BaPbSSe in R3m was studied in PW91, where its computed widest gap in the density of states around EF equals 1.672 eV and its computed energy of the lowest unoccupied state relative to the highest occupied state equals 1.672 eV. Within HSE06@PBE, neutral Sn_Ge in ordered Sn₀.₅Ge₀.₅O₂ in Pmn2₁ (24 atoms/cell) is found to have a computed widest gap in the density of states around EF of 3.136 eV and a computed energy of the lowest unoccupied state relative to the highest occupied state of 3.136 eV. Within r2SCAN, neutral Cd_Ga in ordered CdIn₀.₅Ga₁.₅O₄ in R3̄m (28 atoms/cell) is found to have a computed widest gap in the density of states around EF of 1.378 eV and a computed energy of the lowest unoccupied state relative to the highest occupied state of 0.000 eV. F_O (5-fold site) in ordered Ba₀.₅Sr₀.₅TiO₃ in R3m (substituted fraction x = 1/18) was studied in PBE, where its computed widest gap in the density of states around EF equals 1.985 eV and its computed energy of the lowest unoccupied state relative to the highest occupied state equals 0.000 eV. Experimentally, Ba0.5Sr0.5TiO3 (alloy, Pm-3m) has an optical gap of 3.05 eV (film, spin-coated at 5500 rpm on Si, annealed at 850 C, Tauc plot from reflectance). Neutral Se_S (site 2 of 2) in ordered LiInSe₀.₅S₁.₅ in C2 (48 atoms/cell) was studied in r2SCAN, where its computed widest gap in the density of states around EF equals 2.491 eV and its computed energy of the lowest unoccupied state relative to the highest occupied state equals 2.491 eV. Within PW91, InGa₃Al₂N₆ in Cm is found to have a computed widest gap in the density of states around EF of 1.849 eV and a computed energy of the lowest unoccupied state relative to the highest occupied state of 1.849 eV. Hg substituting for B in GaB2Al3N6 in P31m (25% Hg) was studied in PBEsol, where its computed widest gap in the density of states around EF equals 2.166 eV and its computed energy of the lowest unoccupied state relative to the highest occupied state equals 0.000 eV. Within optB88-vdW, titania in Pnma is found to have a computed widest gap in the density of states around EF of 2.933 eV and a computed energy of the lowest unoccupied state relative to the highest occupied state of 2.933 eV. As measured, TiO2 (phase not stated) has a band gap of 3.05 eV (above 800 K). Neutral Vac_Si in alpha-cristobalite silicon dioxide (24 atoms/cell) was studied in HSE06@PBE, where its computed widest gap in the density of states around EF equals 3.748 eV, its computed energy of the lowest unoccupied state relative to the highest occupied state equals 2.123 eV, its net spin magnetic moment per cell equals 4 μB and its largest atomic spin magnetic moment equals 0.566 μB. As measured, undoped SiO2 (phase not stated) has a band gap of 9.0 eV (indirect). TiSi2O6 in C2 was studied in PBEsol, where its computed widest gap in the density of states around EF equals 3.975 eV and its computed energy of the lowest unoccupied state relative to the highest occupied state equals 3.975 eV. Within HSE06, Al₂B₁₂CN₁₃ in P1 (small pair separation) (remark: doubtful) is found to have a computed widest gap in the density of states around EF of 2.438 eV. Within PBE, Sn_As (site 3 of 3) in ordered AlP₀.₄As₀.₆ in Cm (substituted fraction x = 1/9) is found to have a computed widest gap in the density of states around EF of 0.600 eV and a computed energy of the lowest unoccupied state relative to the highest occupied state of 0.000 eV.